Simulation summary

| Formula | Symmetry | System | Functional | Remark | Result |
|---|---|---|---|---|---|
| zirconium nitride Zr₄N₃ | No. 160 | neutral missing nitrogen atom (site 3 of 3), zirconium-rich, 28 atoms/cell | LDA | doubtful: it includes the strain energy of another functional's geometry | formation energy -0.43 eV |
| tungsten silicide W₂Si | No. 70 | (010) face, 6.3 Å thin film | HSE06 | - | work function 4.24 eV |
| Nb2Co | I4/mcm | - | PET-OMat-S (machine-learned potential) | - | volume 15.7 Å³/atom |
| rubidium potassium silver telluride RbKAg₂Te₂ | No. 164 | lead substitutional on silver, 1 out of 8 | PBEsol | doubtful: the moment doesn't fit the electron count, so bands are partly filled on this k-mesh | net spin moment of the cell 0.597 μB; largest spin moment on one atom 0.175 μB |
| magnesium zinc nitride MgZn₂N₂ | No. 164 | (112̄0) face, 9.9 Å thin film | HSE06 | - | electron affinity 3.43 eV |
| La-Rh-Zn-Sn compound La₃RhZn₃Sn₂ | No. 189 | - | r2SCAN | - | density of states within about 0.4 eV of the Fermi level 0.409 states/eV per atom |
| niobium vanadium cobalt germanide NbVCo₂Ge₂ | No. 6 | iridium substitutional on cobalt (site 1 of 8), 1 out of 16 | r2SCAN | - | lattice constant a 7.914 Å; lattice constant b 3.960 Å; lattice constant c 11.88 Å; mean distance from the doped site to its 8 nearest neighbours 2.520 Å; change in volume per atom 1.272 % |
| zinc cadmium mercury oxide Zn₃CdHg₂O₆ | No. 8 | - | MACE-MPA-0 (machine-learned potential) | - | formation energy -1.03 eV/atom |
| barium lanthanum ruthenium oxide Ba₂LaRuO₆ | No. 148 | titanium substitutional on barium, 1 out of 8 | r2SCAN | not the ground state | mean distance from the doped site to its 9 nearest neighbours 2.476 Å; change in volume per atom -2.376 % |
| 2H-WTe₂ | No. 194 | calcium substitutional on tungsten, 1 out of 8 | PBEsol | doubtful: it includes the strain energy of another functional's geometry | substitution energy -0.12 eV |
| cesium lithium rhodium chloride Cs₂LiRhCl₆ | No. 164 | - | sX-LDA | - | theoretical widest gap near the Fermi level 3.634 eV; theoretical gap between filled and empty levels 3.634 eV |
| Mo₃WSe₃Te₅ | No. 156 | antimony substitutional on selenium (site 2 of 3), 1 out of 9 | rev-vdW-DF2 | - | substitution energy 1.50 eV |
| Pd-Au-Al compound Pd₂Au₂Al | No. 139 | indium substitutional on aluminum, 1 out of 5 | r2SCAN+D3(BJ) | - | density of states within about 0.4 eV of the Fermi level 0.289 states/eV per atom |
| Y2Ni2O7 | Fd-3m | neutral Y vacancy, 44-atom cell | r2SCAN | - | largest shift of a host atom 0.247 Å |
| Mg-Au-Bi compound Mg₂Au₃Bi | No. 123 | - | HSE12s | - | density of states within about 0.2 eV of the Fermi level 0.328 states/eV per atom |
| potassium sodium yttrium iodide KNa₂YI₆ | No. 146 | neutral hydrogen interstitial defect, 30-site supercell | r2SCAN | - | largest shift of a host atom 0.331 Å |
| K2PdNiH6 | P-3m1 | - | PET-OMat-S (machine-learned potential) | - | volume 14.0 Å³/atom |
| Zn₃Be₂SSe₄ | No. 119 | - | HSE06 | - | lattice constant a 3.814 Å; lattice constant c 27.45 Å |
| TlLi₂AsSeS₃ | No. 8 | - | SevenNet-0 (machine-learned potential) | doubtful: it relaxed to a cell whose proportions differ from the given one's by over 8% | bulk modulus 22 GPa |
| Cd₇SSe₂Te₄ | No. 8 | mercury substitutional on cadmium (site 4 of 7), 1 out of 14 | LDA | doubtful: it includes the strain energy of another functional's geometry | substitution energy 0.68 eV |
| La-Y-Al compound LaYAl₂ | No. 123 | (110) face, 5.2 Å thin film | r2SCAN+rVV10 | - | surface energy 1.12 J/m2 |
| CdSrAsI | No. 166 | - | optB88-vdW | - | mean electron effective mass 0.12 m_e |
| AlSBr | No. 12 | neutral missing sulfur atom, 36-site supercell | DD-RSH-CAM | - | theoretical widest gap near the Fermi level 4.299 eV; theoretical gap between filled and empty levels 4.299 eV |
| Ti4InGeN2 | P-6m2 | (11-20) surface, 7.6 Å film | r2SCAN | - | surface energy 1.89 J/m2 |